Computed values

With r²SCAN, we obtain for Sr$_{2}$IrCuN$_{2}$ (Pmmm) a formation energy of -0.62 eV per atom.
Calculations on Pb3Zn2S5 (R-3m) with r²SCAN yield a formation energy of -0.62 eV per atom.
With HSE06, we obtain for NbTa$_{2}$Mo$_{6}$ (P$\bar{3}$1m) a formation energy of -0.11 eV per atom.
Calculations on CaSn2O5 (Cmcm) with r²SCAN yield a formation energy of -2.17 eV per atom.
With LDA, we obtain for AgPdP (F$\bar{4}$3m) a formation energy of -0.08 eV per atom.
Calculations on ZnHfPtPd (F-43m) with PBEsol yield a formation energy of -0.79 eV per atom.
With SevenNet-l3i5 (machine-learned potential), we obtain for KBaOH (P4/nmm) a formation energy of -1.12 eV per atom.
With optB88-vdW, we obtain for Ge3Se4 (Pbam) (remark: doubtful: it includes the strain energy of another functional's geometry) a formation energy of -0.15 eV per atom.